Simulation summary

| crystal | system | theory | remark | share of surface-reflected electrons that conserve k∥ | fraction of electrons reflected into a different band |
|---|---|---|---|---|---|
| body-centred cubic tungsten (110) surface carrying one fluorine adatom per surface cell | surface unit cell of area 114 Å² | r²SCAN | not checked against measurements | 0.78 | 0.15 |
| Cl adatom on Os2Al3-type Ru2Al3(110), one per surface cell | surface unit cell of area 155 Å² | r²SCAN | not checked against measurements | 0.81 | 0.42 |
| L12 Al3Li(111) under a thin melt-quenched SiO2 layer | 38×10¹⁸ atoms/m² layer, arithmetic mean of 2 samples, lateral supercell area 111 Å² | r²SCAN | not checked against measurements; a learned potential made the layer | 0.36 | 0.51 |
| fcc Ir(100) roughened by 0.75 monolayer of its own atoms on random lattice sites | mean of 2 samples, 118 Å² surface cell | r²SCAN | not checked against measurements | 0.35 | 0.44 |
| D513 Cu2Al3(11-20) with one adsorbed Cl atom per cell | 142 Å² surface cell | r²SCAN | not checked against measurements; a wider cell would probably scatter more | 0.85 | 0.12 |
| silicon adsorption system on fcc rhodium (100) with one adsorbed atom per cell | surface unit cell of area 116 Å² | r²SCAN | not checked against measurements | 0.73 | 0.31 |
| Mo3Si(100) (A15 structure, Mo/Si-terminated) with 1 C_ads per cell | surface unit cell of area 95 Å² | r²SCAN | not checked against measurements | 0.58 | 0.51 |
| Si-terminated C54 TiSi2(010) with one adsorbed Cl atom per cell | cut with its top layer 0.72 Å above the next (Ti) layer, 163 Å² surface cell, with a the shortest axis and c the longest | r²SCAN | not checked against measurements; the bare face reconstructs in this cell | 0.67 | 0.39 |
| Si-terminated fluorite CoSi2(111) under a graphene monolayer | as-cut spacing of 0.77 Å from the top layer to the (Co) layer below, A = 147 Å² per surface cell | r²SCAN | not checked against measurements | 1 | 0.47 |
| hcp Ru(0001) with 7.9 × 10¹⁴ C atoms/cm², randomly deposited and annealed | arithmetic mean, n = 2 samples, simulation cell 101 Å² in area | r²SCAN | not checked against measurements | 0.20 | 0.61 |
| fluorite AuAl2(110) with one adsorbed O atom per cell | 153 Å² surface cell | r²SCAN | not checked against measurements; the bare face reconstructs in this cell | 0.74 | 0.23 |
| annealed fcc Al(111) surface with 8.1 randomly deposited C atoms per nm² | arithmetic mean, n = 2 samples, simulation cell 111 Å² in area | r²SCAN | not checked against measurements | 0.21 | 0.10 |
| fluorite-structured NiSi2(111)-Si surface with 1 C adatom/cell | as-cut spacing of 0.78 Å from the top layer to the (Ni) layer below, A = 151 Å² per surface cell | r²SCAN | not checked against measurements | 0.78 | 0.31 |
| body-centered cubic W(110) covered by a thin melt-quenched SiOCH overlayer | 51×10¹⁸ atoms/m² layer, arithmetic mean of 2 samples, lateral supercell area 114 Å² | r²SCAN | not checked against measurements; a learned potential made the layer | 0.36 | 0.36 |
| thin Al2O3 layer, melted and quenched, on top of an fcc-Rh(110) surface | 49×10¹⁸ atoms/m² layer, arithmetic mean of 2 samples, lateral supercell area 123 Å² | r²SCAN | not checked against measurements; a learned potential made the layer | 0.61 | 0.37 |
| D022 Al3Hf(112) with one adsorbed H atom per cell | 116 Å² surface cell | r²SCAN | not checked against measurements | 0.74 | 0.29 |